Computed values

Compound	Space group	Theory	Remark	Result
Ni3O5Zr	P3	r2SCAN+U	-	volume 10.5 Å³/atom
scandium sesquitelluride	Immm	r2SCAN+rVV10	-	energy of formation -1.41 eV/atom
BO4V	I41/amd	hybrid DFT (HSE06)	-	calculated least direct gap 2.43 eV
Ni3RuSb3	P63/mmc	r2SCAN+rVV10	-	energy of formation 0.05 eV/atom
BiZn3	Cmcm	r2SCAN+rVV10	-	energy of formation 0.21 eV/atom
Cd3Be2O5	Pca21	DFT (r2SCAN)	-	density 6.81 g/cm³; energy above competing phases 39 meV/atom; cohesive energy 4.41 eV/atom; states at Fermi level 0.01 per eV per atom
CaSc2Si2	P21/c	DFT (r2SCAN)	the magnetic order is undecided	largest atomic moment 0.12 μB; magnetisation 0.04 T; size of the spin polarisation at Fermi level 28 %; lead of parallel spins over the best other order 3 meV per magnetic atom
Bi3NiO6	P1	r2SCAN+U+rVV10	the magnetic order is undecided	largest atomic moment 1.68 μB; magnetisation 0.05 T; lead of parallel spins over the best other order -1 meV per magnetic atom
MnNb3Se8	R3m	r2SCAN+rVV10	-	net moment 0.00 μB/atom
CaGeO6SrTi	Pc	DFT (r2SCAN)	-	energy of formation -2.97 eV/atom
Ag15CrCs48Te16	I4mm	DFT (r2SCAN)	the magnetic order is undecided	net moment 0.06 μB/atom
AsFrK2(100)	Fm-3m	DFT-PBEsol	-	surface energy 0.15 J/m2